Simulation summary

| compound | system | method | remark | result |
|---|---|---|---|---|
| CH3CH2NHCH3 on the (0001) surface of ruthenium | - | RPBE//rev-vdW-DF2 | the same calculation in rev-vdW-DF2 missed its lab check | energy of adsorption (negative = exothermic) -0.25 eV; formation energy referenced to gas-phase CH4, NH3 and H2 2.65 eV |
| AlI on the (111) surface of molybdenum | - | optB88-vdW//rev-vdW-DF2 | the same calculation in rev-vdW-DF2 missed its lab check | energy of adsorption (negative = exothermic) -3.71 eV; reaction energy of formation from solid aluminum, gaseous HI and gaseous H2 -3.39 eV |
| atomic O adsorbed on bare anatase TiO2(101) | coverage 0.86 per nm² | RPA+rSE@PBEsol//r2SCAN+rVV10 | not checked against measurements | adsorption energy, defined as E(adsorbate/surface) − E(surface) − E(free adsorbate) -2.28 eV |
| SiMe2(NMe2)2 adsorbed on fluorinated α-Al2O3(0001), with 15.3 bridging F per nm² | coverage 0.73 per nm², intact | r2SCAN+rVV10 | not checked against measurements | adsorption energy, defined as E(adsorbate/surface) − E(surface) − E(free adsorbate) -0.47 eV |
| Ir(MeCp)(cod) adsorbed on Ir(111) precovered with 5.6 NH per nm² | 1.61 nm² cell, cod: 1,5-cyclooctadiene | r2SCAN+rVV10//rev-vdW-DF2 | the same calculation in rev-vdW-DF2 missed its lab check on clean surfaces; the layer has a lower arrangement that the search missed; the search may have missed a lower arrangement of the layer | energy of adsorption (negative = exothermic) -1.34 eV |
| adsorbed SiH3F on Si/Ti-terminated Ti5Si3(0001) | - | r2SCAN+rVV10//rev-vdW-DF2 | the same calculation in rev-vdW-DF2 missed its lab check; run without spin, with rev-vdW-DF2's change with spin added; the program warned about an electronic state | energy of adsorption (negative = exothermic) -2.73 eV; formation energy referenced to gas-phase HF, SiH4 and H2 -3.88 eV |
| TiCl4/(2×1)-O/W(110) with half a monolayer of threefold-site O | coverage 0.88 per nm², intact | RPA@PBEsol//r2SCAN+rVV10 | not checked against measurements; partly dissociated, with a bond stretched by over 18%; at best metastable, as a reacted form is lower in r2SCAN+rVV10 | adsorption energy, defined as E(adsorbate/surface) − E(surface) − E(free adsorbate) -1.55 eV |
| AlMe2Cl adsorbed on bare amorphous HfO2 | coverage 0.84 per nm², intact | ωB97M-V//r2SCAN+rVV10 | not checked against measurements; one small patch, and a learned potential made the glass; counts from the monomer, though the vapour can be largely dimers | adsorption energy, defined as E(adsorbate/surface) − E(surface) − E(free adsorbate) -3.36 eV |
| O2 on Cl-terminated Si0.5Ge0.5(100)-(2×1), with one Cl per dimer atom | coverage 0.82 per nm², intact | ωB97M-V//r2SCAN+rVV10 | not checked against measurements; one random arrangement of the alloy; at best metastable, as a reacted form is lower in r2SCAN+rVV10; a bond of the surface opens | adsorption energy, defined as E(adsorbate/surface) − E(surface) − E(free adsorbate) -0.90 eV |
| H2/a-SiO2 with 4.1 surface Si-CH3 groups per nm² | coverage 0.69 per nm², intact | RPBE-D3//r2SCAN+rVV10 | not checked against measurements; one small patch, and a learned potential made the glass | adsorption energy, defined as E(adsorbate/surface) − E(surface) − E(free adsorbate) -0.11 eV |
| atomic H adsorbed on bare bixbyite Y2O3(111) | coverage 0.52 per nm² | HSE06-D3//r2SCAN+rVV10 | not checked against measurements | adsorption energy, defined as E(adsorbate/surface) − E(surface) − E(free adsorbate) -2.01 eV; adsorption energy E_ads, with ½ E(H2) as the adsorbate reference 0.26 eV |
| RhCl(CO)2 adsorbed on Rh(111) precovered with 23.8 B per nm² | 1.01 nm² cell | optB88-vdW//rev-vdW-DF2 | the same calculation in rev-vdW-DF2 missed its lab check on clean surfaces; the surface itself rearranges; an adsorbed state may be short-lived; it may split as it lands; the layer has a lower arrangement that the search missed | energy of adsorption (negative = exothermic) -3.97 eV; E_ads − E_ads(clean surface), positive if weaker -0.44 eV |
| SiH2(NEt2)2 adsorbed on hydroxylated hexagonal La2O3(0001), with 10.0 OH per nm² | coverage 0.83 per nm², intact | rev-vdW-DF2//r2SCAN+rVV10 | not checked against measurements; one of several forms of this termination; the surface is metastable, as it has a lower form; a bond of the surface opens | adsorption energy, defined as E(adsorbate/surface) − E(surface) − E(free adsorbate) -1.11 eV |
| POF3 on the (0001) surface of cobalt | - | RPBE//rev-vdW-DF2 | the same calculation in rev-vdW-DF2 missed its lab check; some starts fell apart, so it may be short-lived | energy of adsorption (negative = exothermic) 0.21 eV; ΔE_form (ref. H2O(g), PH3(g), HF(g), H2(g)) -1.01 eV |
| Mo(CO)6 adsorbate on Si(111) with a complete Si–CH3 termination layer | coverage 0.87 per nm², intact | rev-vdW-DF2//r2SCAN+rVV10 | not checked against measurements | adsorption energy, defined as E(adsorbate/surface) − E(surface) − E(free adsorbate) -0.28 eV |
| MoCl5 adsorbed on diamond(100)-(2×1), with one H on each dimer atom | coverage 0.99 per nm², intact | r2SCAN+rVV10 | not checked against measurements; the gap nearly closes, so it's sensitive to the cell and method | adsorption energy, defined as E(adsorbate/surface) − E(surface) − E(free adsorbate) -0.75 eV |
| CH3CH2NHCH3 adsorbed on Ni/Si-terminated NiSi(111) | - | r2SCAN+rVV10//rev-vdW-DF2 | the same calculation in rev-vdW-DF2 missed its lab check | energy of adsorption (negative = exothermic) -1.80 eV; formation energy referenced to gas-phase CH4, NH3 and H2 0.94 eV |
| C6H6* on Si-terminated TiSi(210) (cell axes b < c < a) | - | r2SCAN+rVV10//rev-vdW-DF2 | the same calculation in rev-vdW-DF2 missed its lab check | energy of adsorption (negative = exothermic) -0.69 eV; ΔEf [CH4(g)/H2(g) reference] 6.58 eV |
| SiH4 on unpassivated NiAl(110) | coverage 1.08 per nm², intact | vdW-DF2 | the same calculation in r2SCAN+rVV10 missed its lab check; partly dissociated, with a bond stretched by over 18% | adsorption energy, defined as E(adsorbate/surface) − E(surface) − E(free adsorbate) 0.21 eV |
| CH3F adsorbed on Si-terminated hexagonal MoSi2(10-11) | - | rev-vdW-DF2 | this method missed its lab check | energy of adsorption (negative = exothermic) -0.24 eV; formation energy referenced to gas-phase CH4, HF and H2 0.87 eV |
| SiH4 adsorbed on GaN(10-10), with one NH2 on each top Ga and one H on each top N | coverage 1.01 per nm², intact | ωB97M-V//r2SCAN+rVV10 | not checked against measurements | adsorption energy, defined as E(adsorbate/surface) − E(surface) − E(free adsorbate) -0.31 eV |
| PF3 adsorbed on bare Cu(111) | coverage 1.14 per nm², intact | r2SCAN+rVV10 | this method missed its lab check | adsorption energy, defined as E(adsorbate/surface) − E(surface) − E(free adsorbate) -1.04 eV |
| CH3 adsorbed on the (0001) face of β-Si3N4 carrying 6.0 × 10¹⁴ cm⁻² NH2 and 6.0 × 10¹⁴ cm⁻² NH | coverage 0.67 per nm², intact | rev-vdW-DF2//r2SCAN+rVV10 | not checked against measurements | adsorption energy, defined as E(adsorbate/surface) − E(surface) − E(free adsorbate) -0.14 eV |
| TiI4 adsorbate on Al-terminated γ-TiAl (110) | - | r2SCAN+rVV10//rev-vdW-DF2 | the same calculation in rev-vdW-DF2 missed its lab check; the energy of spin polarization is rev-vdW-DF2's; an adsorbed state has a lower form, perhaps behind a barrier; the slab's lower magnetic state isn't used | energy of adsorption (negative = exothermic) -0.96 eV; reaction energy of formation from solid titanium, gaseous HI and gaseous H2 -5.73 eV |